Q: What does r2SCAN give for tetragonal Ti-V-Mn compound TiV2Mn2 (I4/mmm, #139)?
A: The crystallographic density D_x is 6.70 g/cm3, the energy relative to the most stable decomposition products is 34 meV per atom, the cohesive energy E_c is 4.24 eV per atom and the N(E_F) is 0.82 per eV per atom.

Q: What does r2SCAN give for tetragonal CaZrP2 (calcium zirconium phosphide) (I4_1/amd, #141)?
A: The magnetic moment per atom is 0.0 μB/atom.

Q: What does r2SCAN+rVV10 give for Rb3Mg3H2Br7 (Cmcm)?
A: The incompressibility is 18 GPa.

Q: What does r2SCAN+rVV10 give for Mg20Sb13 (P-1)?
A: The crystallographic density D_x is 3.57 g/cm3, the energy relative to the most stable decomposition products is 110 meV per atom and the cohesive energy E_c is 2.58 eV per atom.

Task: estimate the HSE06 result for orthorhombic TlYZnS3 (thallium yttrium zinc sulfide) (Cmcm, #63).
Answer: theoretical energy gap 3.1 eV

Q: What does r2SCAN give for triclinic Cu3GaAl10O18 (copper gallium aluminum oxide) (P1, #1)?
A: The average volume per atom is 10 Å³/atom.

Q: What does r2SCAN give for triclinic U3Hf6P10 (uranium hafnium phosphide) (P1, #1)?
A: The average volume per atom is 20 Å³/atom.

Task: estimate the band alignment in G0W0 (on r2SCAN's bands) result for the trigonal AlSi3C3NF(0001) surface (P-3m1, #164).
Answer: G0W0 ionization potential of the most stable surface 10.62 eV and electron affinity from one-shot GW 8.26 eV

Task: estimate the r2SCAN+U result for the (011) surface of BaLaNiPaO6 (Pc) (remark: may be polar).
Answer: surface formation energy 1.2 J m-2

Q: What does r2SCAN give for the (01-1) face of triclinic Cs12TiSn3Te12 (cesium titanium tin telluride) (P1, #1) (remark: may be polar)?
A: The surface formation energy is 0.2 J m-2.

Task: estimate the r2SCAN result for Mg3BN3 (P63/mmc).
Answer: crystallographic density D_x 2.41 g/cm3, energy relative to the most stable decomposition products 16 meV per atom and cohesive energy E_c 4.71 eV per atom
As measured, it has a density of 2.4 g/cm³ (hexagonal, Mg3BN3(I), low-pressure phase, calculated from lattice parameters).

Task: estimate the r2SCAN+rVV10 result for rhombohedral Pr3P2 (praseodymium phosphide) (R-3m, #166).
Answer: E_f -1.4 eV per atom

Task: estimate the r2SCAN result for cubic AcCu3O4 (actinium copper oxide) (Pm-3n, #223).
Answer: E_f -1.5 eV per atom

Q: What does r2SCAN give for monoclinic NiPd2Te2 (nickel palladium telluride) (C2, #5)?
A: The magnetic moment per atom is 0.0 μB/atom.

Q: What does r2SCAN give for monoclinic Ti47BeGe48 (titanium beryllium germanide) (Pm, #6)?
A: The E_f is -0.6 eV per atom.

Task: estimate the r2SCAN result for cubic Ti-Co-Al compound Ti6Co7Al17 (Fm-3m, #225).
Answer: average volume per atom 14 Å³/atom